DFT results

methylated amorphous SiO2 as a model for SiOCH, with 2.8 Si–CH3 nm⁻² and 1.4 OH nm⁻², reaction [C2H3O2]* + MoO2Cl2 → Cl* + [C2H3O2]MoO2Cl at a full inhibitor layer of acetic acid (bound by AcOH + OH* → C2H3O2* + H2O; 0.7 per nm²), 1.45 nm² surface unit cell, gas-phase pressure of 10 Pa | transition-state theory on r2SCAN+rVV10 (remark: not checked against measurements; an unconfirmed saddle; one patch of a glass that a learned potential made; the slab may have a lower form; with estimated vibrations) | log10 of the pre-exponential factor for the reaction from the adsorbed state in s⁻¹ at 400 °C 12.5 | decadic logarithm of the rate coefficient in s⁻¹ for reaction out of the adsorbed state at 400 °C 2.5
amorphous Al2O3 with 7.2 OH per nm², reaction [C4H12NSi]* + Mo(MeCp)(CO)2(NO) → [C4H12NSi]Mo(MeCp)(CO)(NO)* + CO (Mo(MeCp)(CO)2(NO) = dicarbonyl(methylcyclopentadienyl)(nitrosyl)molybdenum) at a full inhibitor layer of bis(dimethylamino)dimethylsilane (bound by SiMe2(NMe2)2 + H* → SiC4H12N* + C2H7N; 1.8 per nm²), less one molecule per cell,, 1.11 nm² cell, gas at 10 Pa | transition-state theory on r2SCAN+rVV10 (remark: not checked against measurements; an unconfirmed saddle; one patch of a glass that a learned potential made; the slab has a lower form; with estimated vibrations) | log10 of the pre-exponential factor for the reaction from the adsorbed state in s⁻¹ at 250 °C 13.1 | decadic logarithm of the rate coefficient in s⁻¹ for reaction out of the adsorbed state at 250 °C -7.9
clean (110) facet of W, reaction [C4H7O]* + Hf(NMe2)4 → NMe2* + [C4H7O]Hf(NMe2)3* (Hf(NMe2)4 = tetrakis(dimethylamido)hafnium) at a full inhibitor layer of butanal (bound by butanal → C4H7O* + ½ H2; 4.0 per nm²), 1.48 nm² surface unit cell, gas-phase pressure of 10 Pa | transition-state theory on r2SCAN+rVV10 (remark: not checked against measurements; from a constrained structure, not a true saddle; with estimated vibrations) | log10 of the pre-exponential factor for the reaction from the adsorbed state in s⁻¹ at 250 °C 8.5 | decadic logarithm of the rate coefficient in s⁻¹ for reaction out of the adsorbed state at 250 °C -26.2